Calculations on vanadium (V, which isn't a vacancy) on Hf's site in monoclinic HfO2 in P21/c (net spin 1 μB at charge +2 and 0 μB at charge +1) with DFT (r2SCAN) (remark: the same atoms are lower as another defect; one charge would lose its carrier to a band; such energies were too low in their lab check) yield a vertical emission energy for radiative electron capture at charge state +2 of 3.86 eV.